## NbTiGeC (#164)
PBEsol results
softest optical mode frequency at q = 0 (negative if unstable): 100.4 cm-1
phonon contribution to the basal-plane electrical resistivity at room temperature: 14.10 uOhm cm
phonon-limited resistivity along the c axis at room temperature: 38.64 uOhm cm
EPC constant λ: 0.333
electron MFP at room temperature: 7.721 nm

## Ag-Al compound Ag<sub>4</sub>Al<sub>3</sub> (#71), +2% biaxial strain in (001), no Poisson relaxation
PBEsol results
softest optical mode frequency at q = 0 (negative if unstable): 48.23 cm-1

## MoSnO<sub>4</sub> (molybdenum tin oxide) (#198)
PBEsol results
softest optical mode frequency at q = 0 (negative if unstable): 48.32 cm-1
average high-frequency dielectric constant: 4.745
directionally averaged long-wavelength refractive index: 2.178
refractive index difference n<sub>e</sub> − n<sub>o</sub>: 0.000

## CuPS<sub>3</sub> (#136)
r2SCAN results
softest optical mode frequency at q = 0 (negative if unstable): 42.61 cm-1
average high-frequency dielectric constant: 6.502
directionally averaged long-wavelength refractive index: 2.550

## CaF2-type iron disilicide, +1.2% biaxial strain parallel to (001)
r2SCAN results
softest optical mode frequency at q = 0 (negative if unstable): 297.4 cm-1

## V2AlC MAX phase (P63/mmc), -3% uniaxial strain along [11-20]
PBEsol results
softest optical mode frequency at q = 0 (negative if unstable): 110.4 cm-1

## BaAu<sub>2</sub>Si<sub>2</sub> (barium gold silicide) (#139)
r2SCAN results
softest optical mode frequency at q = 0 (negative if unstable): 45.07 cm-1

## diindium pentatelluride (In<sub>2</sub>Te<sub>5</sub>) (#87)
LDA results
softest optical mode frequency at q = 0 (negative if unstable): 41.50 cm-1

## NbNi<sub>2</sub>Si<sub>2</sub> (niobium nickel silicide) (#139)
PET-OMat-S (machine-learned potential) results
softest optical mode frequency at q = 0 (negative if unstable): 163.1 cm-1

## ordered Cd<sub>0.4</sub>Zn<sub>0.6</sub>S<sub>0.4</sub>Se<sub>0.6</sub> (#160), +1% biaxial strain parallel to (11-20)
PBEsol results
softest optical mode frequency at q = 0 (negative if unstable): 30.29 cm-1

## Pt7Ag (Fm-3m), on the lattice of Pt7Ni
r2SCAN results
softest optical mode frequency at q = 0 (negative if unstable): 94.86 cm-1

## BaKAuF<sub>6</sub> (barium potassium gold fluoride) (#5)
HSE03 results
softest optical mode frequency at q = 0 (negative if unstable): -37.39 cm-1

## tetragonal molybdenum digermanide
HSE12 results
softest optical mode frequency at q = 0 (negative if unstable): 191.3 cm-1

## BiIn<sub>2</sub>SbS<sub>6</sub> (#31), +0.75% biaxial strain parallel to (100)
PBEsol results
softest optical mode frequency at q = 0 (negative if unstable): 20.91 cm-1

## Cs<sub>2</sub>CaCdP<sub>2</sub> (cesium calcium cadmium phosphide) (#115)
r2SCAN results
softest optical mode frequency at q = 0 (negative if unstable): 54.91 cm-1
average κ<sub>L</sub> at room temperature: 1.341 W/(m K)
in-plane (⊥ c) lattice thermal conductivity at room temperature: 1.644 W/(m K)
lattice contribution to the c-axis thermal conductivity at room temperature: 0.734 W/(m K)
average lattice thermal conductivity of the isotopically pure crystal at room temperature: 1.347 W/(m K)

## Si7C (Pmm2), +2.4% uniaxial strain along [010]
PBEsol results
softest optical mode frequency at q = 0 (negative if unstable): 126.5 cm-1

## B<sub>3</sub>N<sub>2</sub>P (#119)
PET-OMat-S (machine-learned potential) results
softest optical mode frequency at q = 0 (negative if unstable): 312.4 cm-1
average κ<sub>L</sub> at room temperature: 155.7 W/(m K)
in-plane (⊥ c) lattice thermal conductivity at room temperature: 182.6 W/(m K)
average lattice thermal conductivity of the isotopically pure crystal at room temperature: 170.8 W/(m K)

## ordered CdS<sub>0.25</sub>Se<sub>0.5</sub>Te<sub>0.25</sub> (#160)
MACE-MPA-0 (machine-learned potential) results
softest optical mode frequency at q = 0 (negative if unstable): 26.11 cm-1

## ordered FeAl<sub>0.75</sub>Ga<sub>0.25</sub>Ge (#107)
PBEsol results
softest optical mode frequency at q = 0 (negative if unstable): 124.9 cm-1

## Al-Ni compound Al<sub>3</sub>Ni<sub>2</sub> (#65)
HSE06 results
softest optical mode frequency at q = 0 (negative if unstable): 137.1 cm-1

## Ga<sub>2</sub>InTeSe<sub>2</sub> (#156)
r2SCAN+D3(BJ) results
softest optical mode frequency at q = 0 (negative if unstable): 14.71 cm-1

## CeSnO<sub>4</sub> (cerium tin oxide) (#123)
rVV10+U+SOC results
softest optical mode frequency at q = 0 (negative if unstable): -245.5 cm-1

## Be<sub>4</sub>PbSSe<sub>4</sub> (#119), in the unit cell of CdBe<sub>4</sub>SSe<sub>4</sub>
HSE06 results
softest optical mode frequency at q = 0 (negative if unstable): -28.72 cm-1

## ordered In<sub>1.5</sub>Al<sub>0.5</sub>S<sub>3</sub> (#8), +3.6% shear, axes [100] and [010]
CHGNet 0.3.0+D3(BJ) (machine-learned potential) results
remark: doubtful: the cells may differ in a second way, such as a distortion that only some of them made, so their differences needn't come from the stated change
softest optical mode frequency at q = 0 (negative if unstable): 18.96 cm-1

## Sc4Se3SCl4 (Fmm2), -2% biaxial strain in the (001) plane
r2SCAN+D3(BJ) results
softest optical mode frequency at q = 0 (negative if unstable): 83.21 cm-1

## post-perovskite magnesium metasilicate, uniaxial [010] strain of -2%
r2SCAN results
softest optical mode frequency at q = 0 (negative if unstable): 221.1 cm-1
average κ<sub>L</sub> at room temperature: 18.70 W/(m K)
average lattice thermal conductivity of the isotopically pure crystal at room temperature: 19.06 W/(m K)
experimental value: unstrained MgSiO3 (enstatite, Pbca): thermal conductivity = 4.34 W/(m K) (293 K)

## MgVO<sub>3</sub> (magnesium vanadium oxide) (#63), -0.8% biaxial strain parallel to (100)
HSE06 results
softest optical mode frequency at q = 0 (negative if unstable): 94.27 cm-1

## CsTaAs<sub>2</sub> (cesium tantalum arsenide) (#122)
PBEsol results
softest optical mode frequency at q = 0 (negative if unstable): -27.29 cm-1

## CoBiS (cobalt bismuth sulfide) (#31)
PET-OMat-S (machine-learned potential) results
softest optical mode frequency at q = 0 (negative if unstable): 82.78 cm-1

## MnP-type nickel monogermanide, +1.6% biaxial strain in (010), no Poisson relaxation
MACE-MPA-0 (machine-learned potential) results
softest optical mode frequency at q = 0 (negative if unstable): 93.44 cm-1

## Hg2Zn4S5Se (R3m), -1% biaxial strain in the (0001) plane
HSE06 results
softest optical mode frequency at q = 0 (negative if unstable): 23.45 cm-1

## Nb-Pd compound Nb<sub>2</sub>Pd (#129), at p = 2 GPa
HSE06 results
softest optical mode frequency at q = 0 (negative if unstable): 72.40 cm-1